We ran r2SCAN on MoWTl₂O₈ in #71 and found that its V/N is 13.2 Å³/atom.
When zinc substituting for mercury (Zn_Hg) in RhHg₂ in #123 (site fraction 1/16) is calculated with r2SCAN, the mean density of states in a window of roughly ±0.4 eV centred on E_F is 0.378 states/eV per atom.
We ran PBEsol+D3 on the (001) surface of CsAuTeSe₂ in #15 (d_slab = 7.3 Å) and found that its valence band maximum below the vacuum level is 4.52 eV.
When Y₂OsNiSi₂Ge₂ in #6 is calculated with r2SCAN+rVV10, the mean density of states in a window of roughly ±0.4 eV centred on E_F is 0.455 states/eV per atom.
When the (112̄0) surface of AuSnAs in #156 (d_slab = 9.8 Å) is calculated with r2SCAN, the surface energy γ is 0.63 J/m2.
We ran r2SCAN on titanium substituting for tantalum (Ti_Ta) in MgTaNi₂ in #123 (site fraction 1/8) and found that its cell parameter a is 3.068 Å, its c lattice constant is 6.246 Å, its avg. dopant–NN distance (8 neighbors) is 2.534 Å and its ΔV_atom/V_atom is -0.686 %.
We ran HISS on the (101̄1) surface of BaV₂F₆ in #162 (d_slab = 14.3 Å) (remark: not the ground state) and found that its theoretical band gap E_g is 3.70 eV.
When zinc substituting for sodium (Zn_Na) (site 1 of 2) in Na₂Te₂O₇ in #74 (site fraction 1/8) is calculated with HSE06 (remark: doubtful: it includes the strain energy of another functional's geometry), the substitutional energy is 1.68 eV.
When Y₃RhPd₂InSn₂ in #38 is calculated with vdW-DF3-opt2, the mean density of states in a window of roughly ±0.2 eV centred on E_F is 0.551 states/eV per atom.
When La₂PtPdAsP in #8 is calculated with WC, the mean density of states in a window of roughly ±0.4 eV centred on E_F is 0.385 states/eV per atom.
We ran PBEsol on the (100) surface of CaLaZn in I4mm (5.4 Å film) and found that its surface energy γ is 0.91 J/m2.
When ordered SrTe₀.₇₅S₀.₂₅ in #221 is calculated with PBEsol, the V/N is 34.0 Å³/atom.
We ran HSE06 on Re substituting for Fe in Ba3RuFe2O9 in P-3m1 (1 in 4) (remark: doubtful) and found that its total spin magnetic moment of the cell is 19 μ_B and its largest atomic spin magnetic moment is 4.192 μ_B.
When Pd substituting for Pt (site 1 of 5) in VPt14Zn in P4/mmm (1 in 28) is calculated with r2SCAN, the mean density of states in a window of roughly ±0.4 eV centred on E_F is 1.026 states/eV per atom.
When ordered AuIn₀.₅Al₁.₅ in #115 is calculated with LDA, the mean density of states in a window of roughly ±0.4 eV centred on E_F is 0.286 states/eV per atom.
When an ultrathin sheet of GaAlSe₃ in #12 (layer number N = 1) is calculated with r2SCAN+D3(BJ), the valence band maximum below the vacuum level is 6.49 eV.
We ran r2SCAN on nickel substituting for cobalt (Ni_Co) in Fe₂CoPt₃ in #123 (25% Ni substitution) and found that its cell parameter a is 2.718 Å, its c lattice constant is 22.27 Å, its avg. dopant–NN distance (12 neighbors) is 2.668 Å and its ΔV_atom/V_atom is 0.033 %.
We ran r2SCAN+rVV10 on an ultrathin sheet of MnPdO₄ in #12 (2-layer) (remark: not the ground state; doubtful) and found that its harmonic average of the effective mass of holes over crystal directions is 2.708 m₀.
When copper substituting for cobalt (Cu_Co) in CoPtNi₂Al₂ in #99 (site fraction 1/4) is calculated with PBEsol, the mean density of states in a window of roughly ±0.4 eV centred on E_F is 0.777 states/eV per atom, the spin polarization near E_F is -21.68 %, the total spin magnetic moment of the cell is 3.308 μ_B and the largest atomic spin magnetic moment is 1.255 μ_B.
When the (110) surface of CdGaNO in Pca21 (8.9 Å film) is calculated with LDA (remark: doubtful: it includes the strain energy of another functional's geometry), the surface energy γ is 1.68 J/m2.
When strontium substituting for lanthanum (Sr_La) (site 2 of 3) in La₂O₃ (lanthanum oxide) in #148 (site fraction 1/12) is calculated with r2SCAN, the cell parameter a is 6.265 Å, the c lattice constant is 16.71 Å, the avg. dopant–NN distance (6 neighbors) is 2.531 Å and the ΔV_atom/V_atom is 0.685 %.
When WNbVCrC3 in Pm is calculated with HSEsol, the theoretical band gap E_g is 0.00 eV.
We ran r2SCAN on the (110) surface of MoFe₄ in #87 (d_slab = 18.0 Å) (remark: doubtful: it includes the strain energy of another functional's geometry) and found that its surface energy γ is 2.82 J/m2.
When a neutral C vacancy (next to 1 Hf and 5 Ti) in HfTi3C2Si2 in Pm (32-atom cell, from the pure elements) is calculated with rev-vdW-DF2 (remark: doubtful: it includes the strain energy of another functional's geometry), the defect formation energy is 2.67 eV.
When ScCl₃ (scandium chloride) in #148 is calculated with GW (G0W0@PBE), the theoretical band gap E_g is 6.42 eV.
When the (100) surface of AgBS2 in P21 (13.0 Å film) is calculated with PBEsol, the ⟨d_NN⟩ is 1.971 Å, the z_max − z_min of the slab's atomic positions is 11.52 Å and the shortest interatomic distance d_min is 1.773 Å.
We ran PBEsol on the (112̄0) surface of ordered MgS₀.₅Te₀.₅ in #160 (d_slab = 6.4 Å) and found that its electron affinity (EA) is 3.26 eV.
We ran PBEsol on the (010) surface of IrB (iridium monoboride) in #62 (d_slab = 7.7 Å) and found that its mean density of states in a window of roughly ±0.4 eV centred on E_F is 0.300 states/eV per atom.
When the (100) surface of YPd2Ge2 in I4/mmm (4.2 Å film) is calculated with MACE-MPA-0 (machine-learned potential), the surface energy γ is 1.12 J/m2.
When Ti substituting for Hf in HfCoAl2 in P4/mmm (1 in 8) is calculated with r2SCAN, the cell parameter a is 2.926 Å, the c lattice constant is 6.910 Å, the avg. dopant–NN distance (12 neighbors) is 2.919 Å and the ΔV_atom/V_atom is -0.947 %.
When neutral Sb on the Lu site in LuSb₂O₄Cl in P4/mmm (32-atom host supercell, chemical potentials taken from the elemental phases) is calculated with HSE06 (remark: doubtful: it includes the strain energy of another functional's geometry), the defect formation energy is 7.89 eV.
We ran v2-sregTM on germanium substituting for nitrogen (Ge_N) in ThNAt in #129 (site fraction 1/8) and found that its total spin magnetic moment of the cell is 1.007 μ_B and its largest atomic spin magnetic moment is 0.261 μ_B.